{"compound": "gaseous WCl5(OSiMe3)", "system": "name: pentachloro(trimethylsiloxo)tungsten", "method": "B2GP-PLYP-D3(BJ)//ωB97X-D3(BJ)", "remark": "not checked against measurements; the ion is at best metastable", "adiabatic ionization energy [eV]": 9.42}
{"compound": "gaseous PdCp2", "system": "name: bis(cyclopentadienyl)palladium", "method": "ωB97M-V//ωB97X-D3(BJ)", "remark": "not checked against measurements; a ground state's spin is unsure; a structure keeps a stray imaginary mode", "adiabatic ionization energy [eV]": 6.03}
{"compound": "gaseous W(CO)5(PMe3)", "system": "name: pentacarbonyl(trimethylphosphine)tungsten", "method": "ωB97M-V//ωB97X-D3(BJ)", "remark": "not checked against measurements; far from the other functionals", "adiabatic ionization energy [eV]": 7.16}
{"compound": "gaseous Cr(CO)5(CNMe)", "system": "name: pentacarbonyl(methyl isocyanide)chromium", "method": "PBE0-D3(BJ)//ωB97X-D3(BJ)", "remark": "not checked against measurements; the double hybrid and the other functionals disagree", "adiabatic ionization energy [eV]": 7.41}
{"compound": "gaseous Ru(vtms)(CO)2", "system": "name: dicarbonyl(vinyltrimethylsilane)ruthenium", "method": "ωB97M-V//ωB97X-D3(BJ)", "remark": "not checked against measurements", "adiabatic ionization energy [eV]": 6.46}
{"compound": "gaseous FeCpH(CO)", "system": "name: carbonyl(cyclopentadienyl)hydridoiron", "method": "ωB97M-V//ωB97X-D3(BJ)", "remark": "not checked against measurements; unsure, as CCSD(T) disagrees", "adiabatic ionization energy (rearranged cation) [eV]": 6.90}
{"compound": "gaseous PCl(hmds)", "system": "name: (bis(trimethylsilyl)amido)chlorophosphorus", "method": "ωB97M-V//ωB97X-D3(BJ)", "remark": "not checked against measurements", "adiabatic ionization energy [eV]": 6.31}
{"compound": "gaseous MgCp(OH2)", "system": "name: aqua(cyclopentadienyl)magnesium", "method": "ωB97M-V//ωB97X-D3(BJ)", "remark": "not checked against measurements", "adiabatic ionization energy [eV]": 4.84}